First-principles data

We ran GGA-PBEsol on Na2SrGeBr6 (R3) (lattice fixed to that of Na2SrSnBr6) (remark: without LO-TO splitting) and found that its highest Γ-point phonon frequency is 158 cm⁻¹.